Calculated properties

antiparallel PtS2 homobilayer switching from AbC AcB to AbC BaC stacking by interlayer sliding, 1 GPa pressure applied perpendicular to the layers, first letter is the lowest site, anion sites in capitals by optB86b-vdW (remark: the same calculation in r2SCAN+rVV10 missed its lab check; sensitive to the choice of valence shells) → shear domain wall thickness in the FK model 2.56 nm
2L WS2 (R-type, AbA BcB → AbA CaC sliding), εxx = εyy = +2%, atomic planes listed from the bottom, A/B/C for anions and a/b/c for cations by LDA (remark: the same calculation in r2SCAN+rVV10 missed its lab check) → shear domain wall thickness in the FK model 3.65 nm
a bilayer of α-In2Se3 (fourfold side up) on α-In2Se3 (fourfold side down) sliding from AbBcA BaCcB to AbBcA CbAaC stacking, at -2% biaxial strain, sites lettered from the bottom, anions in capitals by optB86b-vdW (remark: the same calculation in r2SCAN+rVV10 missed its lab check; a layer's own planes slip at some shifts, so it may keep its form only by symmetry; sensitive to the choice of valence shells) → shear domain wall thickness in the FK model 3.33 nm
2L MoS2 (R-type, AbA BcB → AbA CaC sliding), εxx = εyy = -1%, atomic planes listed from the bottom, A/B/C for anions and a/b/c for cations by rev-vdW-DF2 (remark: the same calculation in r2SCAN+rVV10 missed its lab check; sensitive to the choice of valence shells) → shear domain wall thickness in the FK model 3.99 nm